reaction CH3C(O)OOH + GeF2(SiH3)2 → CH3COOH + GeF2(SiH3)(OSiH3) in aqueous solution, 1 M in pure H2O, no dissociation, no explicit solvent waters by LC-ωPBE-D3(BJ)/SMD//B3LYP-D4 (remark: checked against only a few measurements) → free-energy change ΔG from reactants to products at 25 °C -447.9 kJ/mol
the gas-phase dissociative ionization e⁻ + Si2H3 → SiH2Si + H⁺ + 2 e⁻, parent molecule: disilenyl radical by PBE0-D3(BJ)//ωB97X-D3(BJ) (remark: not checked against measurements) → 0 K thermochemical limit for the reaction 16.47 eV
monoclinic HfO2 in P21/c, defect pair of a missing O atom and La on the Hf site (VO–LaHf), at the O site with 3 Hf neighbors (average distance 2.08 Å), spin moment 0 μB in the -1 charge state and 1 μB in the -2 charge state by r²SCAN (remark: one charge would lose its carrier to a band; this method missed its lab check) → (-/2-) thermodynamic transition level above the valence band edge 4.64 eV, (-/2-) thermodynamic transition level below the conduction band edge -0.05 eV
unsupported (110) nanosheet comprising 6 cationic layers of m-ZrO2 (P21/c), bare surfaces by one-shot HSE06 on r2SCAN+rVV10 orbitals and geometries (remark: this method missed its lab check; the k-mesh can miss a band edge) → ionisation energy from the bulk band edge (mean of both faces) 6.79 eV
Rh in Fm-3m, free-standing [110] nanowire (d = 0.63 nm), 6 atoms/cell by r²SCAN (remark: this method missed its lab check on elements' work functions; magnetic here, unlike the bulk, perhaps spuriously) → work function 4.56 eV
dissociation of TaOF3 into TaOF2 and F in the gas phase by ωB97M-V//ωB97X-D3(BJ) (remark: not checked against measurements) → bond dissociation energy at 0 K 6.53 eV
gas-phase dissociative ionization e⁻ + ZrF2(NMe2)2 → ZrF2(NMe2)⁺ + NMe2 + 2 e⁻ by ωB97M-V//ωB97X-D3(BJ) (remark: not checked against measurements) → 0 K thermochemical limit for the reaction 10.40 eV
AlN(10-10) with NH2 on every surface Al and H on every surface N, one per atom, reaction N-H* + AlMe2(OiPr) → N-AlMe(OiPr)* + CH4 (first ligand exchange), 0.93 nm² surface cell by rev-vdW-DF2//r2SCAN+rVV10 (remark: not checked against measurements) → binding energy before reaction (negative if bound) -1.50 eV, reaction energy from separated reactants to separated products, best site found -2.66 eV